First-principles data

Formula, Space group, Case, Functional, Remark, Result
HfZrMo2O8, "C222, orthorhombic", -, DFT (r2SCAN), -, density of states within about 0.4 eV of the Fermi energy 0.248 states/eV per atom; spin polarisation in the vicinity of the Fermi level 94.11 %; maximum atom-resolved spin moment 1.818 μB
Ti5TaAl2C4, "P3m1, trigonal", +1.2% (0001) biaxial strain, DFT (r2SCAN), -, density of states within about 0.4 eV of the Fermi energy 0.306 states/eV per atom; strain-induced change in total energy 4.510 meV atom⁻¹; average of the two in-plane principal stresses (tension taken as positive) 4.825 GPa
VNbAs2Cl2, P2/m, "+3% biaxial strain in the (010) plane, other dimensions held", DFT-PBEsol, "doubtful: the average over energy may be far from the value at the Fermi level itself, and can even change the other way", density of states within about 0.4 eV of the Fermi energy 0.456 states/eV per atom
Bi7AsSe4, "P3m1, trigonal", -, PBE+D3(BJ), -, density of states within about 0.4 eV of the Fermi energy 0.391 states/eV per atom
Pt7NiGe3Si5, Pm, -, DFT-PBEsol, -, density of states within about 0.4 eV of the Fermi energy 0.279 states/eV per atom
Ru3NiSi8, Cmmm, -, PW91, -, density of states within about 0.4 eV of the Fermi energy 0.466 states/eV per atom
Sr5Zr3Si8, C2, -, RPBE, -, density of states within about 0.4 eV of the Fermi energy 0.666 states/eV per atom
Zr2PbSi3, "C2/m, monoclinic", -, DFT-PBEsol, -, density of states within about 0.4 eV of the Fermi energy 0.337 states/eV per atom
Sr2HfRuO6, "P4/mcc, tetragonal", -, DFT-PBEsol, -, density of states within about 0.4 eV of the Fermi energy 0.288 states/eV per atom; spin polarisation in the vicinity of the Fermi level -44.53 %; maximum atom-resolved spin moment 1.078 μB
CoCu3Al8, "C2, monoclinic", -, DFT-PBE, -, density of states within about 0.4 eV of the Fermi energy 0.381 states/eV per atom
W2V2S5Te3, "Cm, monoclinic", +2.4% (100) biaxial strain, r2SCAN+D3(BJ), -, density of states within about 0.4 eV of the Fermi energy 0.397 states/eV per atom; strain-induced change in total energy 13.79 meV atom⁻¹; average of the two in-plane principal stresses (tension taken as positive) 4.575 GPa
W2AlN3, "Immm, orthorhombic", -, DFT-PBE, -, density of states within about 0.4 eV of the Fermi energy 0.243 states/eV per atom
Ge11C, "Cm, monoclinic", -, revTPSS, -, density of states within about 0.4 eV of the Fermi energy 0.095 states/eV per atom
MnPBr, Pca21, spins alternating (001) planes, DFT (LDA), -, density of states within about 0.4 eV of the Fermi energy 0.576 states/eV per atom; maximum atom-resolved spin moment 2.266 μB; energy relative to the FM-initialized state -146.1 meV per Mn atom
Mo4Se3Te5, "Pm, monoclinic", "under biaxial strain of +2% in the (001) plane, other dimensions fixed", DFT-PBE, -, density of states within about 0.4 eV of the Fermi energy 0.362 states/eV per atom
MgAgN, "Pnma, orthorhombic", -0.8% strain applied along the [100] axis, DFT-PBE, -, density of states within about 0.4 eV of the Fermi energy 0.159 states/eV per atom
WMoSi4, Cmme, -, WC, -, density of states within about 0.4 eV of the Fermi energy 0.118 states/eV per atom
Zr5NbN6, "P-3m1, trigonal", -, DFT-PBE, -, density of states within about 0.4 eV of the Fermi energy 0.357 states/eV per atom
TiMo2VTe8, Pm, -3.6% biaxial strain in the (001) plane, vdW-DF-cx, -, density of states within about 0.4 eV of the Fermi energy 0.526 states/eV per atom
ZrTa8AlC6, "P-6m2, hexagonal", +1.6% (0001) biaxial strain, DFT-PBE, -, density of states within about 0.4 eV of the Fermi energy 0.401 states/eV per atom
Nb2Mo2SSe7, "P3m1, trigonal", -, PBE+D3(BJ), doubtful, density of states within about 0.4 eV of the Fermi energy 0.385 states/eV per atom
Nb2PtPdSi2, Pmn21, +3% biaxial strain in the (001) plane, DFT-PBE, -, density of states within about 0.4 eV of the Fermi energy 0.559 states/eV per atom
Zr2Nb6C3N5, "P3m1, trigonal", +3% (0001) biaxial strain, DFT-PBE, -, density of states within about 0.4 eV of the Fermi energy 0.552 states/eV per atom; average of the two in-plane principal stresses (tension taken as positive) 10.27 GPa
Hf5Ga3, P63/mcm, -2.4% biaxial strain in the (0001) plane, DFT-PBE, -, density of states within about 0.4 eV of the Fermi energy 0.649 states/eV per atom
Ti3SiS8, C2/m, -, DFT-PBEsol, -, density of states within about 0.4 eV of the Fermi energy 0.214 states/eV per atom
In3Cu5O4, "Cm, monoclinic", under an applied pressure of 6 GPa, DFT-PBEsol, doubtful, density of states within about 0.4 eV of the Fermi energy 0.179 states/eV per atom
Hf5Si3, "P6_3/mcm, hexagonal", -, DFT-PBEsol, -, density of states within about 0.4 eV of the Fermi energy 0.474 states/eV per atom
K3W2OBr10, "I4/mmm, tetragonal", -, LAK, doubtful, density of states within about 0.4 eV of the Fermi energy 0.602 states/eV per atom
TaNbC2, "P-6, hexagonal", +2.25% strain applied along the [0001] axis, AM05, -, density of states within about 0.4 eV of the Fermi energy 0.540 states/eV per atom
W2GeSiO8, P3m1, -, DFT-PBEsol, doubtful, density of states within about 0.4 eV of the Fermi energy 0.270 states/eV per atom
Mg10GeBi, "C2, monoclinic", under an applied pressure of 4.5 GPa, r2SCAN+D3(BJ), -, density of states within about 0.4 eV of the Fermi energy 0.404 states/eV per atom
Sn2Ge3Si7, "Cm, monoclinic", -1.5% strain applied along the [001] axis, DFT (r2SCAN), -, density of states within about 0.4 eV of the Fermi energy 0.141 states/eV per atom; strain-induced change in total energy 2.720 meV atom⁻¹; uniaxial stress (tension positive) -2.538 GPa